Crystal; System; Theory; Remark; Activation energy with respect to the adsorbed reactant [eV]; TS energy vs. separated reactants [eV]; E_b,rev referenced to the adsorbed products [eV]; Overall kinetic barrier for reaction and desorption (largest cumulative climb between any state and a later one) [eV]
otherwise H-covered 4H-SiC(112̄0); reaction H(g) + F* → HF(g) (abstraction by a radical) at a surface Si atom, a neighbouring C bears H, 1.07 nm² cell; ωB97M-V//r2SCAN+rVV10 with a CCSD(T) cluster correction; "r2SCAN+rVV10 missed its lab check on barriers; a barrierless path may exist; a lower path may exist"; 2.03; 2.06; 1.49; 2.06